Simulation summary

[DFT-HSE06] O vacancy in the vicinity of the a-InGaZnO4/a-SiO2 interface, 0.3 Å into the amorphous SiO2 from interface 1, at a site bonded to 1 In + 1 Si + 1 Zn, Fermi level at the VBM of amorphous InGaZnO4, against O2 molecules (remark: one site in one model; a nearby site is lower; a lower state of another sort isn't counted; not converged with the cell's size; not checked against measurements): E_form(q = +2) = -0.49 eV
[DFT (LDA)] wurtzite AlN doped with Sc (41.7% of all cation sites), with the dopants filling adjacent c-planes in sequence, no applied stress, Al28Sc20N48 supercell, polarization reversed uniformly by way of the layered hexagonal phase (remark: not checked against measurements): activation barrier for ferroelectric switching = 30.2 meV per formula unit, energy of the switched state referenced to the as-built state, dopants staying on the same sites = -7.2 meV per formula unit
[transition-state theory on rev-vdW-DF2//r2SCAN+rVV10] bare Ru(0001) surface, reaction Hf(NEtMe)4 → C12H31HfN4* + H* (by C-H scission; Hf(NEtMe)4 = tetrakis(ethylmethylamido)hafnium) at a full inhibitor layer of pyridine (bound by pyridine → pyridine*; 2.5 per nm²), surface cell area 1.57 nm², p = 10 Pa (remark: not checked against measurements; assumes that the H is carried off; the inhibitors move aside, over an unknown barrier; with estimated vibrations): log10 of the net rate per site in s⁻¹ at 150 °C, for this reaction in the absence of competing ones = -8.8, log10 of the net rate per site in s⁻¹ at 250 °C, for this reaction in the absence of competing ones = -8.4, log10 of the net rate per site in s⁻¹ at 350 °C, for this reaction in the absence of competing ones = -8.1
[LAK on r2SCAN geometries] a-InGaZnO4 at a low density of 4.75 g/cm³, Ga atom (neighbours O at 1.86, 1.87, 1.88 and 1.88 Å; nearest metal Ga at 2.68 Å; 2.51 Å from the defect) at an O vacancy (charge +2; the missing O was bonded to 2 Ga and 1 Zn; nearest metals Ga at 2.5 Å, Ga at 2.9 Å, Zn at 3.0 Å, Ga at 3.6 Å and In at 3.8 Å) (remark: such values missed their lab check; a learned potential made the glass): C_Q(⁷¹Ga) = 47.0 MHz, asymmetry η_Q of the quadrupole coupling tensor = 0.11
[DFT (LDA)] perovskite LaAlO3, (001) film at +1% biaxial strain, space group Imma, pseudocubic axes a ≤ b (remark: the same calculation in r2SCAN+rVV10 missed its lab check; r2SCAN+rVV10 missed a lab check of how strain shifts anatase's soft mode): polar soft-mode frequency ω_SM along a = 165 cm⁻¹, soft phonon frequency for polarization along b = 165 cm⁻¹, soft-mode frequency along the c axis = 180 cm⁻¹, relative weight of the soft mode in the phonon part of the permittivity (E ∥ a) = 0.45, soft-mode share of the b-axis lattice permittivity = 0.45, soft-mode dielectric strength normalised to the sum over all polar phonons (E ∥ c) = 0.78
[DFT-PBEsol] Be-Si co-doped wurtzite AlN with 16.7% Be and 16.7% Si on the cation sites, zero stress, one Al32Be8Si8N48 special quasirandom structure (SQS): ε_11^S (static, ⊥ c) = 9.15, static dielectric tensor component ε_33 at fixed strain = 10.53
[scalar-relativistic CCSD(T)] isolated neutral Cu–Rh diatomic system, energies in the center-of-mass system, classical scattering by the repulsive branch of the lowest state identified (remark: not checked against measurements; less sure, as one determinant describes the pair poorly): momentum-transfer cross section at 3000 eV = 0.773 Å²
[harmonic transition-state theory on optB88-vdW//rev-vdW-DF2] reaction cyclo[CH(SiCl)CHCHCHCH]* → cyclo[CH(Si)CHCHCHCH]* + Cl* on Si-terminated NiSi2(111) (remark: the same calculation in rev-vdW-DF2 missed its lab check on barriers): log10(k_f/s⁻¹) at 200 °C = 7.0, log10(k_f/s⁻¹) at 300 °C = 8.0, log10(k_f/s⁻¹) at 400 °C = 8.7, 300 °C reverse rate constant per site at unit coverages, log10(k/s⁻¹) = 7.3